DFT results

According to r2SCAN, Ca₂Ge₇O₁₆(2 0 1) (space group P4̄b2) has a γ_surf of 1.07 J/m².

At the r2SCAN level, Ti₂FeMnO₆(112̄6) (space group R3) (remark: may be polar) shows a γ_surf of 1.31 J/m².

According to r2SCAN, chalcopyrite AlGaAs₂(1 0 1) has a γ_surf of 1.05 J/m².

According to r2SCAN, the (110) surface of Ca3AlO (space group Pm-3m) has a γ_surf of 0.87 J/m².